r2SCAN+rVV10 gives Cs2LiPuCl6 [Fm-3m] a mass density of 4.17 g/cm^3.
r2SCAN predicts that AgPt2PdBa6 [R3] has a volume of 41.1 Å³/atom.